Computed values

Ac1 Mg4 N12 Na1 Zn12 in #143 was studied in HSEsol, where its magnetization M equals 0.0 μB/atom. Ag11 F72 I1 V12 in #10 was studied in r2SCAN, where its magnetization M equals 0.0 μB/atom. C26 Sc6 V21 in #225 was studied in r2SCAN, where its magnetization M equals 0.0 μB/atom. Within r2SCAN, Cu1 O3 Ta1 in #148 is found to have a magnetization M of 0.0 μB/atom.